crystal & system & method & remark & result \\
\hline
monoclinic HfO$_2$ & pair made of the Li interstitial and a C-for-O substitution, charge +1, on the O site with 4 Hf at 2.14 to 2.25 Å, atom: Hf with 6 O at 2.05 to 2.28 Å, 1 C at 2.13 Å and 1 Li at 2.81 Å, 2.1 Å from the defect & DFT-r2SCAN & - & Bader charge of Hf (ground state) 2.51 e; change in the Bader charge of Hf (from the perfect crystal) -0.14 e \\
monoclinic HfO$_2$(010) sandwiched between W(110) electrodes with 5.6 additional O atoms/nm² & Hf atom (bonded to 6 O at 2.05 to 2.18 Å and 1 H at 2.21 Å; bonded to the added H; 2.8 Å into the monoclinic HfO2(010) from the electrode's outer plane) at H on O's site (1.8 Å into the monoclinic HfO2(010) from the electrode's outer plane) in a stack & DFT-r2SCAN & one small model of the interface; includes a wider rearrangement of the stack & Bader charge of Hf (ground state) 2.61 e; gain of electrons on the atom with a core hole (in the bands within about 1 eV of the Fermi level) 0.45 \\